Compound, Space group, Theory, Volume per atom [Å³/atom]
orthorhombic CaGaC₃, Pmmm, DFT (r2SCAN), 14.1